Simulation summary

AM05 gives Mg4Sn3S7 (#44) (at 1.5 gigapascals) a theoretical minimum direct band gap of 0.683 eV.

DFT-r2SCAN predicts that Cr4N3 (#139) has a magnetic moment of 1.69 Bohr magnetons per atom.

SevenNet-l3i5 (machine-learned potential) gives CaIrRhO6 (#162) a formation energy per atom of -1.23 eV per atom.

DFT (LDA) predicts that Co2NiGa (#123) (↑↑↓↓) has a magnetic moment of 0.00 Bohr magnetons per atom.

DFT-r2SCAN gives Ti5Co2 (#15) ([010] axis strained uniaxially by +2%) a maximum distance from Co to its first-shell neighbors of 2.867 Å.

DFT-HSE06 gives WNbO4 (I41md) a near-Fermi-level density of states (DOS, window half-width ≈ 0.4 eV) of 0.259 states/eV per atom.

DFT-r2SCAN gives WCo4 (I4/m) a crystal density of 12.05 g/cc, a mean nearest-neighbour (NN) spacing of 2.442 Å, a unit-cell parameter a of 5.633 Å, a lattice constant c of 3.643 Å and an average Co-site bond length (12 nearest neighbors) of 2.535 Å.

optB88-vdW predicts that PbGe2SSe2 (#156) has a theoretical minimum direct band gap of 0.628 eV.